First-principles data

1. CrS2 (R3m): rVV10 lattice parameter a 3.081 angstrom, unit-cell edge length c 18.23 angstrom
2. Y3PdIn5 (P-62m): DFT (PBEsol) lattice parameter a 7.384 angstrom, unit-cell edge length c 4.436 angstrom, ρ_calc 7.510 g/cc, average nearest-neighbor distance ⟨d_NN⟩ 2.892 angstrom, Y–neighbour distance averaged over the 11 closest atoms 3.287 angstrom
3. hexagonal ZrP (P63/mmc): DFT (r2SCAN) lattice parameter a 3.709 angstrom, unit-cell edge length c 12.56 angstrom; vs expt.: a = 3.677, c = 12.52 Å (β, hexagonal TiP type, X-ray powder diffraction)
4. HfCu2In, thin film exposing the (110) face, ~9 Å thick: DFT (PBEsol) lattice parameter a 4.465 angstrom, lattice parameter b 6.314 angstrom, average nearest-neighbor distance ⟨d_NN⟩ 2.691 angstrom, geometric thickness (center to center of the outermost atoms) 7.081 angstrom